* trigonal YAgTe2 [P3m1], wavelength: 10600: crystal optics for second-harmonic generation (r2SCAN's bands, shifted to HSE06's gap) walk-off of the best phase-matched direction at 10600 nm 1.4 degrees, birefringence at 10600 nm 0.062, shortest phase-matched harmonic 1067 nm